First-principles data

With TASK on r2SCAN+rVV10 geometries, we obtain for a zero-bias junction of FE Hf0.5Zr0.5O2(001) (Pca2_1) with N-terminated TiN(111) on both sides (8 cation planes thick, ordered alloy, rock-salt TiN strained to fit the film, abrupt single-domain model, polarization counted from cubic fluorite, with 1 O removed for each outermost cation at its top interface, polarized away from the top interface) (remark: not checked against measurements) an electric field in the film perpendicular to the interfaces (positive in the polarisation direction) of 13.2 MV/cm.
Calculations on a shorted capacitor of wurtzite Al0.67Sc0.33N (0001) between Ti-ended TiN(111) electrodes (8 cation planes thick, ordered alloy with zigzag chains of the rarer cation, rock-salt TiN strained to fit the film, abrupt single-domain model, with 1/3 N removed and 1/3 O added for each outermost cation at its top interface, polarized away from the top interface) with LDA on r2SCAN+rVV10 geometries (remark: not checked against measurements; the electrode is strained by up to 5.6%; a band edge may be pinned at the Fermi level) yield an electric field in the film perpendicular to the interfaces (positive in the polarisation direction) of 7.2 MV/cm.